PET-OMAD-S (machine-learned potential) gives Sr₂Al₂Se₅ (space group Ima2) an arithmetic mean of the Voigt and Reuss shear moduli of 18.43 GPa, a VRH-averaged elastic modulus E of 49.09 GPa, a Poisson's ratio (Hill) of 0.332, a polycrystalline longitudinal sound velocity of 4.055 km s⁻¹, a vt (polycrystal) of 2.035 km s⁻¹ and a Debye temperature derived from elastic moduli of 229.7 K.

MACE-MPA-0 (machine-learned potential) gives LaTiZr6 (space group P-6m2) an arithmetic mean of the Voigt and Reuss shear moduli of 19.94 GPa, a VRH-averaged elastic modulus E of 54.87 GPa, a C11 of 94.96 GPa, a C12 of 70.93 GPa, a C13 of 49.47 GPa and a C33 of 134.0 GPa.

SevenNet-l3i5 (machine-learned potential) predicts that Ti₂Ir (space group Fd-3m) has an arithmetic mean of the Voigt and Reuss shear moduli of 29.32 GPa, a VRH-averaged elastic modulus E of 83.50 GPa, a C11 of 230.4 GPa, a C12 of 159.2 GPa, a C44 of 25.74 GPa and a Poisson's ratio (Hill) of 0.424.

SevenNet-l3i5 (machine-learned potential) gives Au₃Ag₄ (space group Immm) an arithmetic mean of the Voigt and Reuss shear moduli of 19.88 GPa, a VRH-averaged elastic modulus E of 56.28 GPa, a Poisson's ratio (Hill) of 0.415, a polycrystalline longitudinal sound velocity of 3.199 km s⁻¹, a vt (polycrystal) of 1.217 km s⁻¹ and a Debye temperature derived from elastic moduli of 156.7 K.

PET-OMAD-S (machine-learned potential) predicts that NbWB₂ (space group P1) (P1 atomic arrangement with 60% mixed pairs) has an arithmetic mean of the Voigt and Reuss shear moduli of 175.9 GPa, a VRH-averaged elastic modulus E of 434.3 GPa, a Γ-point frequency of the computational cell's topmost phonon branch of 667.4 cm⁻¹, an E − E(Amm2 ordering) of 3.123 meV/atom, a Poisson's ratio (Hill) of 0.234 and a polycrystalline longitudinal sound velocity of 6.618 km s⁻¹.

SevenNet-l3i5 (machine-learned potential) predicts that ordered Mo₀.₂₅W₀.₇₅Co₂ (space group P-4m2) has an arithmetic mean of the Voigt and Reuss shear moduli of 133.3 GPa, a VRH-averaged elastic modulus E of 350.7 GPa, a C11 of 523.2 GPa, a C12 of 187.1 GPa, a C13 of 242.8 GPa and a C33 of 454.9 GPa.

r²SCAN gives Hg₃MgS₂Se₂ (space group Cmm2) an arithmetic mean of the Voigt and Reuss shear moduli of 14.57 GPa, a VRH-averaged elastic modulus E of 40.08 GPa, a Poisson's ratio (Hill) of 0.376, a polycrystalline longitudinal sound velocity of 3.343 km s⁻¹ and a vt (polycrystal) of 1.493 km s⁻¹.

r2SCAN+D3(BJ) gives C₅H₈Cl₈V₂O₅ (space group P2₁/c) (in the C₅H₈Cl₈Nb₂O₅ lattice) an arithmetic mean of the Voigt and Reuss shear moduli of 2.23 GPa, a VRH-averaged elastic modulus E of 5.29 GPa and a Poisson's ratio (Hill) of 0.187.

PET-MAD-S 1.6+D3(BJ) (machine-learned potential) predicts that Ca₃SbBrCl₂ (space group P4/mmm) has an arithmetic mean of the Voigt and Reuss shear moduli of 24.12 GPa, a VRH-averaged elastic modulus E of 58.58 GPa, a C11 of 83.20 GPa, a C12 of 8.25 GPa, a C13 of 9.31 GPa and a C33 of 87.30 GPa.

MACE-MPA-0 (machine-learned potential) predicts that Hf₃Co₂NiSi₃ (space group P3m1) has an arithmetic mean of the Voigt and Reuss shear moduli of 41.90 GPa, a VRH-averaged elastic modulus E of 114.5 GPa, a C11 of 213.7 GPa, a C12 of 115.5 GPa, a C13 of 118.4 GPa and a C33 of 166.6 GPa.

r²SCAN gives SrCaNI (space group R3m) an arithmetic mean of the Voigt and Reuss shear moduli of 31.02 GPa, a VRH-averaged elastic modulus E of 77.18 GPa, a total energy with respect to the R-3m structure of -0.27 meV/atom, a Poisson's ratio (Hill) of 0.244 and a polycrystalline longitudinal sound velocity of 4.527 km s⁻¹.

PET-OMat-S (machine-learned potential) gives Rh₄Fe (space group R-3m) an arithmetic mean of the Voigt and Reuss shear moduli of 119.8 GPa, a VRH-averaged elastic modulus E of 292.3 GPa, a C11 of 356.6 GPa, a C12 of 84.59 GPa, a C13 of 75.28 GPa and a C33 of 382.8 GPa.

MACE-MPA-0 (machine-learned potential) predicts that Ti₂MnFePt₂Al₂ (space group P-4m2) has an arithmetic mean of the Voigt and Reuss shear moduli of 60.51 GPa, a VRH-averaged elastic modulus E of 162.1 GPa, a C11 of 282.8 GPa, a C12 of 79.04 GPa, a C13 of 149.5 GPa and a C33 of 194.2 GPa.

PET-OMat-S (machine-learned potential) gives Sc4FePt (space group P4/mmm) an arithmetic mean of the Voigt and Reuss shear moduli of 31.72 GPa, a VRH-averaged elastic modulus E of 81.99 GPa, a C11 of 135.4 GPa, a C12 of 38.34 GPa, a C13 of 51.20 GPa and a C33 of 68.24 GPa.

SevenNet-l3i5 (machine-learned potential) predicts that Li₃NpO₄ (space group Fmmm) has an arithmetic mean of the Voigt and Reuss shear moduli of 46.81 GPa, a VRH-averaged elastic modulus E of 119.1 GPa, a Poisson's ratio (Hill) of 0.273, a polycrystalline longitudinal sound velocity of 4.881 km s⁻¹, a vt (polycrystal) of 2.728 km s⁻¹ and a Debye temperature derived from elastic moduli of 411.3 K.

MACE-MPA-0 (machine-learned potential) predicts that Hf₂AlO (space group P6₃/mmc) has an arithmetic mean of the Voigt and Reuss shear moduli of 59.93 GPa, a VRH-averaged elastic modulus E of 158.4 GPa, a C11 of 196.4 GPa, a C12 of 106.8 GPa, a C13 of 129.2 GPa and a C33 of 218.0 GPa.